We ran CCSD(T) with measured sublimation enthalpies on the reaction Ni(CH2CHCH2)Cp(g) + 21/2 O2(g) → Ni(s) + 8 CO2(g) + 5 H2O(g) and found that its reaction enthalpy at 298 K is -47.02 eV.
We ran optB88-vdW on rev-vdW-DF2 geometries on an ordered monolayer of the thiol C10H5F17S (R-SH → RS* + ½ H2, R = 1H,1H,2H,2H-perfluorodecyl) on clean Re(0001) single-crystal surface (remark: not checked against measurements; a small difference, which magnifies errors) and found that its ΔE_rxn per additional molecule for a coverage change from 2.54 to 3.05 nm⁻² (exothermic if negative) is -3.9 eV and its ΔE_rxn per additional molecule for a coverage change from 3.05 to 3.81 nm⁻² (exothermic if negative) is -2.8 eV.
When O₂_ad → 2 O_ad on Rh(211) with a preadsorbed O layer of 7.5 atoms nm⁻² (1.07 nm² cell) is calculated with harmonic transition-state theory on rev-vdW-DF2 (remark: this method missed its lab check on clean surfaces' barriers; an adsorbed state may be short-lived; the layer rearranges into a higher form than its reference, and a lower one may exist; no saddle, as the path falls straight to the products), the log10 kf(200 °C) in s⁻¹ is 12.1, the log10 kf(300 °C) in s⁻¹ is 12.1 and the log10 kf(400 °C) in s⁻¹ is 12.2.
We ran rev-vdW-DF2//r²SCAN+rVV10 on C₂H₆ on fluorinated anatase TiO₂(101), 5.2 terminal + 5.2 bridging F per nm² (coverage 0.86 per nm², intact) (remark: not checked against measurements) and found that its energy of adsorption, negative when adsorption is favorable is -0.16 eV.
When an ordered monolayer of the carboxylic acid C7HF5O2 (R-COOH → RCOO* + ½ H2, R = pentafluorophenyl) on bare Al(111) (4.15 molecules per nm², 2 per cell) is calculated with rev-vdW-DF2 (remark: this kind of calculation missed its lab check), the monolayer thickness (top atom of the uncoated surface to top atom of the molecules, excluding H) is 8.3 Å.
We ran r²SCAN ΔSCF on r²SCAN+rVV10 geometries on an N atom (in C4H13N2Si; bonded to 2 C and Si) of the adsorbed product of the step O-H* + SiH(NMe2)3 → O-SiH(NMe2)2* + HNMe2 on hydroxylated α-Al2O3(0001), with 5.1 terminal OH and 5.1 bridging OH per nm² (coverage 0.73 per nm²) (remark: not checked against measurements; the product may have lower forms) and found that its ΔEB(N 1s) relative to gas-phase 3DMAS (N bound to 2 C and Si) is 0.14 eV, its N 1s core-level shift in the initial-state approximation, referenced to N bonded to 2 C and Si in gaseous HSi(NMe2)3 is 0.76 eV and its final-state (screening) part of the N 1s shift relative to N bonded to 2 C and Si in gaseous SiH(NMe2)3 is -0.62 eV.
We ran DFT (r2SCAN) on the recoil ejection of MoF3S from the surface of monolayer MoS₂ decorated with F at 2.9 per nm² (kick along the outward normal to the group MoF3S as a whole, which has 1 Mo-S bond to the surface and whose Mo lies 1.57 Å below the highest atom, 1.40 nm² cell at 0 K) and found that its Mo–S bond length to the surface before the recoil is 2.37 Å, its intragroup Mo-S bond length before the kick is 2.09 Å, its mean Mo-F bond length within the group before the kick is 1.88 Å, its pre-recoil total Bader charge of the fragment is 0.17 e, its net Bader charge of the kicked molybdenum atom prior to recoil is 2.05 e and its mean partial charge from Bader analysis on the sulfur attached to it before momentum transfer is -0.61 e.
When V(N(CH₃)₂)4 + H → V(CH₃NCH₂)(N(CH₃)₂)3 + H₂ (gas-phase abstraction) is calculated with transition-state theory with Eckart tunneling on PBE0-D3(BJ)//ωB97X-D3(BJ) (remark: not checked against measurements), the common logarithm of the high-pressure limiting rate coefficient in cm³ molecule⁻¹ s⁻¹ at 100 °C is -9.8, the common logarithm of the high-pressure limiting rate coefficient in cm³ molecule⁻¹ s⁻¹ at 200 °C is -9.8, the common logarithm of the high-pressure limiting rate coefficient in cm³ molecule⁻¹ s⁻¹ at 300 °C is -9.8 and the common logarithm of the high-pressure limiting rate coefficient in cm³ molecule⁻¹ s⁻¹ at 400 °C is -9.8.
When Re on Bi's site in BiSbTe3 in P2/m (an ordered alloy) is calculated with hybrid DFT (HSE06) (remark: an unsure finite-size correction; this method missed its lab check on levels), the ZPL for capture of a valence-band hole (initial charge state 0) is 0.45 eV, the lattice relaxation energy for hole capture by the 0 charge state is 0.09 eV, the vertical emission energy for radiative hole capture by the 0 state is 0.36 eV and the PL FWHM (300 K, hole capture, initial charge 0) is 0.16 eV.
We ran optB88-vdW//rev-vdW-DF2 on SiH₂I₂(ads) → SiH₂I(ads) + I(ads) on C54 TiSi₂(111) (Si termination, N(CH₃)₂ precoverage 3.7 nm⁻²) (1.36 nm² cell) (remark: not checked against measurements; it may split as it lands) and found that its reaction energy for separately adsorbed reactants and products is -0.39 eV.
We ran harmonic transition-state theory on RPBE//rev-vdW-DF2 on the reaction Co(Me-amd)2* → Co(CH3NC(CH2)NCH3)(Me-amd)* + H* on Si-terminated CoSi2(111) precovered with 2.7 N(CH3)2 per nm² (1.49 nm² cell, Me-amd: N,N'-dimethylacetamidinate) (remark: an adsorbed state may be short-lived; may be too fast, as any rise to the separated fragments isn't counted; the reactant is unbound in this method, so this means little) and found that its log10 kf(200 °C) in s⁻¹ is 3.2, its log10 kf(300 °C) in s⁻¹ is 4.9 and its log10 kf(400 °C) in s⁻¹ is 6.1.
When adsorbed CH₃OH splitting into adsorbed CH₃ and OH on Mo(321) predosed with 1.2 PhEt per nm² (1.67 nm² cell, PhEt: ethylbenzene) is calculated with r²SCAN+rVV10//rev-vdW-DF2 (remark: the same calculation in rev-vdW-DF2 missed its lab check on clean surfaces' barriers; the clean surface's cell may differ in width), the ETS(covered) − ETS(clean), both relative to the gas phase is 0.21 eV.
When a C atom (in C2H7N, which has no bond to the surface; bonded to 3 H and N; one of 2 alike) of reacted Zr(NMe2)4 (split into C6H18N3Zr (on Hf and O) and C2H7N (with H from the slab, with no bond to the surface)) on hydroxylated monoclinic HfO2(-111), with 2.3 terminal OH and 2.3 bridging OH per nm² (coverage 0.76 per nm²) is calculated with HSE06 ΔSCF on r²SCAN+rVV10 geometries (remark: not checked against measurements; other products may be lower), the C 1s XPS binding-energy shift referenced to the 8-atom mean for C bonded to 3 H and N in gaseous Zr[N(CH3)2]4 is -0.13 eV.
We ran hybrid DFT (HSE06) on substitutional C on an O site near the amorphous Al₂O₃/amorphous In₃GaZn₂O₈ interface (5.3 Å into the amorphous In3GaZn2O8 from interface 1) (remark: one site in one model; shallow levels aren't counted; includes a wider rearrangement of the stack) and found that its Fermi-level-independent charge state in the band gap of amorphous In₃GaZn₂O₈ is 6 e.
When the N-Cl pair (N(C)–Cl(C)) in 4H-silicon carbide (4H polytype, charge +1, spin 1/2, on the hexagonal site of C and the hexagonal site of C, about C1 symmetry, nucleus: N with 3 Si at 1.75 to 1.78 Å, part of the defect, 5.06 Å from the atom with the most spin) is calculated with r²SCAN on HSE06 geometries (remark: in a test radical the isotropic part was over 25% off the all-electron value), the isotropic hyperfine parameter A_iso of ¹⁴N is 0.37 MHz and the ¹⁴N anisotropic hyperfine constant b (A∥ = a + 2b) is 0.05 MHz.
When the Zn-Mg pair (Zn(Al)–Mg(Al)) in AlN (aluminum nitride) (charge 0, spin 1, about Cs symmetry, nucleus: Al with 4 N at 1.84 to 1.92 Å, 3.84 Å from the atom with the most spin, mean of 2 alike) is calculated with r²SCAN on HSE06 geometries (remark: the isotropic part lacks core polarization), the a_iso(²⁷Al) is -10.8 MHz and the b(²⁷Al) = (A∥ − A_iso)/2 is 0.39 MHz.